At the r²SCAN ΔSCF on r²SCAN+rVV10 geometries level, an O atom (in C3H7O2Si; bonded to C; accepting 2 H bonds from O) of the adsorbed product of the step O-SiMe2(NMe2)* + HCOOH → O-SiMe2(O2CH)* + HNMe2 (earlier: SiMe2(NMe2)2 binds at O-H and loses NMe2 as HNMe2) on α-cristobalite SiO2(101) with 4.9 single silanols per nm² (coverage 0.61 per nm²) (remark: its lab check passed, but had no case like this; the product may have lower forms) shows an O 1s core-level binding energy (CLBE, from the surface's pre-adsorption vacuum level, aligned to one measured peak) of 538.85 eV, a XPS chemical shift of O 1s from the substrate component of 0.88 eV, an O 1s initial-state shift vs. the substrate line of 0.77 eV and a final-state term of ΔE_B(O 1s) relative to the substrate peak of 0.11 eV.
According to HSE06 ΔSCF on r²SCAN+rVV10 geometries, a surface O atom (bonded to 2 Al, and to Si of the adsorbate; 0.3 Å below the adsorbate-free surface's top heavy atom; one of 2 alike) beside reacted SiCl4 (split into Cl2Si (on O) and 2 × Cl (on Al)) on clean surface of Al2O3 in the amorphous phase (adsorbed at an areal density of 0.90/nm²) (remark: its lab check passed, but had no case like this; one small patch, and a learned potential made the glass; other products may be lower) has an O 1s core-level binding energy (CLBE, from the surface's pre-adsorption vacuum level, aligned to one measured peak) of 538.56 eV and a XPS chemical shift of O 1s from the substrate component of 1.73 eV.
At the HSE06 ΔSCF on r²SCAN+rVV10 geometries level, a surface O atom (bonded to 2 H and Hf; donating an H bond to Cl, donating an H bond to O; 1.2 Å below the adsorbate-free surface's top heavy atom) beside intact adsorbed BCl3 on amorphous HfO2 with a surface OH density of 6.7 nm⁻² (adsorbed at an areal density of 0.84/nm²) (remark: its lab check passed, but had no case like this; one small patch, and a learned potential made the glass; a bond of the surface opens) shows an O 1s core-level binding energy (CLBE, from the surface's pre-adsorption vacuum level, aligned to one measured peak) of 537.61 eV and a XPS chemical shift of O 1s from the substrate component of 3.26 eV.
According to r²SCAN ΔSCF on r²SCAN+rVV10 geometries, an O atom (in O3Ru; bonded to Ru, and to Ir of the surface; one of 2 alike) of reacted RuO4 (split into O3Ru (on Ir) and O (on Ir)) on bare (111)-oriented iridium surface (adsorbed at an areal density of 0.98/nm²) (remark: its lab check passed, but had no case like this; other products may be lower) has an O 1s core-electron binding energy (CEBE) from E_F on a scale anchored to one measured line of 529.64 eV.
According to r²SCAN ΔSCF on r²SCAN+rVV10 geometries, a surface O atom (bonded to H and Si, and to Mg of the adsorbate; donating an H bond to O; level with the adsorbate-free surface's top heavy atom) beside intact adsorbed MgCp2 on Si(100)-(2×1):H,OH with one of each on every dimer and all OH along the same edge of the row (adsorbed at an areal density of 0.85/nm²) (remark: its lab check passed, but had no case like this) has an O 1s core-level binding energy (CLBE, from the surface's pre-adsorption vacuum level, aligned to one measured peak) of 536.70 eV.
According to RPBE ΔSCF on r²SCAN+rVV10 geometries, an O atom (in OH; bonded to H, and to 2 Cu of the surface) of reacted H2O2 (split into 2 × OH (on Cu)) on bare Cu(111) (coverage 1.14 per nm²) (remark: other products may be lower) has an O 1s core-electron binding energy (CEBE) from E_F on a scale anchored to one measured line of 530.56 eV.
According to PBEsol ΔSCF on r²SCAN+rVV10 geometries, a surface O atom (bonded to 2 H and Zr; donating an H bond to Cl; 0.9 Å above the adsorbate-free surface's top heavy atom) beside reacted HCl (split into Cl (on Zr) and H (on O)) on hydroxyl-covered monoclinic ZrO2(-111) with a bridging OH density of 4.5 × 10¹⁴ cm⁻² (adsorbed at an areal density of 0.75/nm²) (remark: its lab check passed, but had no case like this; other products may be lower) has an O 1s core-level binding energy (CLBE, from the surface's pre-adsorption vacuum level, aligned to one measured peak) of 538.31 eV and a XPS chemical shift of O 1s from the substrate component of 3.48 eV.
At the PBEsol ΔSCF on r²SCAN+rVV10 geometries level, a surface O atom (bonded to 3 Mo; level with the surface's top heavy atom; one of 8 alike) of Mo(110) surface with a 1/2 ML (2×1) oxygen overlayer in threefold sites shows an O 1s core-electron binding energy (CEBE) from E_F on a scale anchored to one measured line of 530.40 eV.
According to PBEsol ΔSCF on r²SCAN+rVV10 geometries, an O atom (in C5MoO5; bonded to C, and to Co of the surface; one of 2 alike) of reacted Mo(CO)6 (split into C5MoO5 (on Co) and CO (on Co)) on bare Co(0001) (coverage 1.19 per nm²) (remark: its lab check passed, but had no case like this; other products may be lower) has an O 1s core-electron binding energy (CEBE) from E_F on a scale anchored to one measured line of 531.13 eV.
At the r²SCAN ΔSCF on r²SCAN+rVV10 geometries level, a surface O atom (bonded to Ga, Zn and In, and to Hf of the adsorbate; 1.7 Å below the adsorbate-free surface's top heavy atom) beside intact adsorbed Hf(NMe2)4 on clean surface of InGaZnO4 in the amorphous phase (adsorbed at an areal density of 0.86/nm²) (remark: its lab check passed, but had no case like this; one small patch, and a learned potential made the glass; partly dissociated, with a bond stretched by over 18%) shows an O 1s core-level binding energy (CLBE, from the surface's pre-adsorption vacuum level, aligned to one measured peak) of 536.00 eV, a XPS chemical shift of O 1s from the substrate component of -0.04 eV, an O 1s initial-state shift vs. the substrate line of 0.09 eV and a final-state term of ΔE_B(O 1s) relative to the substrate peak of -0.13 eV.
According to RPBE ΔSCF on r²SCAN+rVV10 geometries, an O atom (bonded to H and S) of intact adsorbed MeSO3H on bare (0001)-oriented ruthenium surface (adsorbed at an areal density of 0.99/nm²) (remark: its lab check passed, but had no case like this; at best metastable, as a reacted form is lower) has an O 1s core-electron binding energy (CEBE) from E_F on a scale anchored to one measured line of 533.48 eV.
At the RPBE ΔSCF on r²SCAN+rVV10 geometries level, an O atom (bonded to H and C, and to Ti of the surface) of intact adsorbed CF3COOH on clean (001) face of TiSi2 in the C54 structure (adsorbed at an areal density of 0.64/nm²) (remark: its lab check passed, but had no case like this; the thin slab distorts; the surface is metastable, as it has a lower form) shows an O 1s core-electron binding energy (CEBE) from E_F on a scale anchored to one measured line of 534.10 eV.
According to PBEsol ΔSCF on r²SCAN+rVV10 geometries, an O atom (bonded to C, and to Ti of the surface; O-C 1.22 Å, O-surface Ti 2.14 Å; one of 2 alike) of intact adsorbed tricarbonyl(2,3-dimethylbutadiene)ruthenium on clean TiN(100) slab (adsorbed at an areal density of 0.86/nm²) (remark: its lab check passed, but had no case like this) has an O 1s core-electron binding energy (CEBE) from E_F on a scale anchored to one measured line of 532.37 eV.
At the r²SCAN ΔSCF on r²SCAN+rVV10 geometries level, an O atom (in O3Ru; bonded to Ru, and to 2 Al and Ru of the surface) of reacted RuO4 (split into O2Ru (on Al and Ru) and 2 × O (on Al and Ru)) on clean RuAl(110) slab (adsorbed at an areal density of 1.00/nm²) (remark: its lab check passed, but had no case like this; other products may be lower) shows an O 1s core-electron binding energy (CEBE) from E_F on a scale anchored to one measured line of 529.89 eV.